Computed values

## CoB2O4 in I-42d
r2SCAN+U results
magnetic moment per atom: 0.00 μB/atom

## WMoH2Br4 in C2/m, monoclinic
r2SCAN+U results
volume per atom: 25.8 Å³/atom

## Cu2FeHfS4 in P-4m2, tetragonal
DFT (r2SCAN) results
density ρ: 5.23 g cm⁻³
E_hull (compound itself excluded from the hull): 208 meV per atom
cohesive energy of the solid: 4.57 eV/atom
density of states at the Fermi energy: 0.46 per eV per atom

## Ca3La2Tl3 in P63/mcm, hexagonal
DFT (PBE) results
E_f: -0.35 eV/atom

## LiInS2 in Pm, monoclinic
an optimally tuned hybrid (PBE-based, with a spin-orbit correction) results
excess of the minimum direct energy gap over E_g as predicted by the optimally tuned hybrid: 0.00 eV

## Li4PtCdGe2 in R3m, rhombohedral
DFT (r2SCAN) results
bulk modulus K: 67 GPa

## Ca3ZnCr8O16 in P-4m2, tetragonal
r2SCAN+U results
magnetic moment per atom: 0.00 μB/atom

## LaPb2 in I41/amd, tetragonal
DFT (r2SCAN) results
volume per atom: 31.1 Å³/atom

## SrTiF6 in R-3m, rhombohedral
hybrid DFT (HSE06) results
calculated band gap: 6.69 eV

## ScAlCrTiO6 in P1, triclinic
r2SCAN+U results
magnetic moment per atom: 0.00 μB/atom

## BaSrMn4As4 in P4/mmm, tetragonal
DFT (r2SCAN) results
calculated minimum vertical gap between the valence and conduction bands: 0.67 eV

## LiAlTe2 in P3m1, trigonal
DFT (r2SCAN) results
E_f: -0.74 eV/atom

## NiFe2S4 in Fd-3m
DFT (r2SCAN) results
magnetic moment per atom: 0.00 μB/atom

## LuBiGeWO8 in I-4
DFT (r2SCAN) results
E_f: -2.36 eV/atom

## Li2AgAl in F-43m, cubic
DFT (PBE) results
E_f: -0.25 eV/atom

## Rb2MoBr6 in Fm-3m
r2SCAN+U+rVV10 results
remark: the magnetic order is undecided
magnetic moment per atom: 0.22 μB/atom